First-principles data

| Crystal | Method | Remark | Result |
|---|---|---|---|
| MoSi2 in contact with Ga2AsSb(110) | r2SCAN with HSE06 band edges | this method failed a lab check: a barrier's change between two contacts on one III–V crystal; this method failed a lab check: a barrier's change between two nitrides or other such compounds on Si or Ge | electron barrier height 0.0856 eV; hole barrier height 0.326 eV |
| LaOBr on SnS | HSE06 with r2SCAN's spin-orbit shift | - | calculated bandgap of SnS 2.13 eV; calculated bandgap of LaOBr 5.54 eV |
| Sr(0001) deposited on Nb2O5(100) | r2SCAN+rVV10 | this method failed a lab check: work of separation | separation work 2.09 J/m^2 |
| Fd-3m ZnAl2O4(100) on I-4 ZnGa2Te4(100) | r2SCAN+rVV10 | - | separation work 0.823 J/m^2; minimum interfacial distance 1.86 angstrom; interface dipole -0.262 eV |
| P-6m2 ZrTe(10-11) on P63/mmc InSe(0001) | r2SCAN+rVV10 | - | minimum interfacial distance 2.66 angstrom; interface dipole -2.06 eV |
| MoTe2/Mo0.25W0.75Te2 vdW heterojunction | HSE06 with r2SCAN's spin-orbit shift | - | calculated bandgap of Mo0.25W0.75Te2 1.22 eV; calculated bandgap of MoTe2 1.37 eV |
| In(101) deposited on Ta2Si(112), fit 2 | r2SCAN+rVV10 | - | separation work 2.60 J/m^2; minimum interfacial distance 2.78 angstrom; Φ(In) − Φ(Ta2Si) 0.152 eV |
| I4/mmm KrF2(112) on Pm-3m CsCl(100) | r2SCAN+rVV10 | - | separation work 0.322 J/m^2; minimum interfacial distance 2.99 angstrom; interface dipole -0.347 eV |
| BaO-ended BaTiO3(001) with an Ag(001) overlayer | r2SCAN+rVV10 with HSE06 band edges | - | electron barrier height 2.12 eV |
| MgBr2/Bi2Te2S vdW heterojunction | r2SCAN+rVV10 with HSE06 band edges | - | conduction band discontinuity ΔEc (positive if higher in MgBr2) 2.74 eV |
| VN(100) deposited on BaWO4(001) | r2SCAN+rVV10 | - | minimum interfacial distance 2.44 angstrom; interface dipole 0.580 eV |
| BaPt deposited on Al2O3 | r2SCAN with HSE06 band edges | a learned potential made the glass; doubtful | hole barrier height 5.02 eV |
| R-3 CaPtF6(01-12) on Pbca HfO2(011) | r2SCAN+rVV10 with HSE06 band edges | - | valence band discontinuity ΔEv (positive if higher in CaPtF6) -0.897 eV; conduction band discontinuity ΔEc (positive if higher in CaPtF6) -2.26 eV |
| TiAl3(112) deposited on monoclinic HfO2(10-1) | r2SCAN+rVV10 | - | minimum interfacial distance 1.88 angstrom; interface dipole 0.737 eV |
| Ba3V2O8(01-12)/CuGaS2(101) interface | r2SCAN+rVV10 with HSE06 band edges | - | valence band discontinuity ΔEv (positive if higher in Ba3V2O8) -2.65 eV; conduction band discontinuity ΔEc (positive if higher in Ba3V2O8) 0.512 eV |
| Co3O4(110) deposited on GaAs(110) | r2SCAN+rVV10 | - | separation work 1.35 J/m^2; minimum interfacial distance 1.91 angstrom; interface dipole -0.144 eV |